Q: What does PBEsol on HSE06 geometries give for the germanium–nitrogen complex (GeSi–NSi) in diamond cubic Si (charge 0, spin 1/2, about C3v symmetry, nucleus: Si with 4 Si at 2.34 to 2.36 Å, 3.84 Å from the atom with the most spin, mean of 6 alike) (remark: sensitive to the k-mesh)?
A: The net spin on the atom (in its Voronoi cell) is 0.004 electrons.